DFT results

We ran B2GP-PLYP-D3(BJ)//ωB97X-D3(BJ) on dissociative ionization of gaseous CS₂ into CS + S⁺ + 2 e⁻ by electron impact (remark: not checked against measurements) and found that its Eth (thermochemical, 0 K) is 14.94 eV. When the gas-phase dissociative electron attachment e⁻ + InH2(NH3) → InH(NH3)⁻ (as loosely held pieces) + H is calculated with B2GP-PLYP-D3(BJ)//ωB97X-D3(BJ) (remark: not checked against measurements), the Eth (thermochemical, 0 K) is 1.49 eV.